First-principles data

- Cd2PbO4 (I4/mmm): DFT-PBE density of states within about 0.4 eV of the Fermi energy 0.084 states/eV per atom
- C15 HfFe2 (Fd-3m), Cu substituting for Fe, 1 in 16: DFT-PBE density of states within about 0.4 eV of the Fermi energy 0.872 states/eV per atom, near-EF spin polarization -14.50 %, total magnetization of the cell 22.68 Bohr magnetons, max. atomic spin moment ms 1.858 Bohr magnetons
- SnPtSSe3 (P3m1, no. 156), neutral Sn antisite on the S site, supercell of 24 atoms: PBE+D3(BJ) density of states within about 0.4 eV of the Fermi energy 0.278 states/eV per atom
- ordered TiSi0.5Ge0.5 (P2/m, no. 10), neutral Ge antisite on the Ti site, 24-atom supercell, +1.5% in-plane biaxial strain, (001)-oriented in the ordered crystal's frame: DFT-PBEsol density of states within about 0.4 eV of the Fermi energy 0.612 states/eV per atom
- CdI2-type FeBr2 (P-3m1), Ag substituting for Fe, 11.1% Ag: rev-vdW-DF2 (remark: doubtful) density of states within about 0.4 eV of the Fermi energy 0.833 states/eV per atom, near-EF spin polarization -94.01 %
- TiWTa4Al18 (Cmmm), neutral Ta vacancy (site 2 of 2), 48-atom cell: DFT-PBE density of states within about 0.4 eV of the Fermi energy 0.237 states/eV per atom
- SrCu2As2 (I4/mmm, no. 139), Li dopant on a Cu site, substitution level 1/10: DFT (LDA) density of states within about 0.4 eV of the Fermi energy 0.341 states/eV per atom
- Ga4PAsSb2 (P1, no. 1), neutral vacant Sb site (site 2 of 2), supercell of 32 atoms: DFT-r2SCAN density of states within about 0.4 eV of the Fermi energy 0.100 states/eV per atom
- ordered Ga0.4Al0.6 (C2/m, no. 12), Li dopant on a Ga site, substitution level 1/16: DFT-PBE (remark: doubtful) density of states within about 0.4 eV of the Fermi energy 0.371 states/eV per atom
- AgAu4In5 (Pm, no. 6): DFT-r2SCAN density of states within about 0.4 eV of the Fermi energy 0.315 states/eV per atom
- Ag5Cu2Al5 (P3m1, no. 156), Pb dopant on an Ag site (next to 6 Ag and 6 Al), doped with 6.67% lead: optB86b-vdW density of states within about 0.4 eV of the Fermi energy 0.312 states/eV per atom
- TaS2, Se substituting for S in a sheet, 1 in 24: DFT-PBEsol density of states within about 0.4 eV of the Fermi energy 0.441 states/eV per atom
- Ti2Ni2Cu2Al9 (P3m1, no. 156), Co dopant on a Ni site (next to 8 Al and 3 Ti), doped with 16.7% cobalt: DFT (LDA) density of states within about 0.4 eV of the Fermi energy 0.464 states/eV per atom
- VWFe4Al2 (P4/mmm, no. 123), Zn dopant on a Fe site, substitution level 1/16: DFT-PBEsol (remark: doubtful) density of states within about 0.4 eV of the Fermi energy 0.601 states/eV per atom, near-EF spin polarization 31.39 %
- Sn5Si9 (Cm, no. 8): DFT-PBE density of states within about 0.4 eV of the Fermi energy 0.070 states/eV per atom
- CoAl6 (I4/mmm, no. 139), Mn dopant on a Co site, substitution level 1/5: DFT-PBEsol density of states within about 0.4 eV of the Fermi energy 0.468 states/eV per atom